{"compound": "Ag2SeBr5", "space_group": "Cmcm, No. 63", "method": "HSE06", "theoretical energy band gap [eV]": 0.00}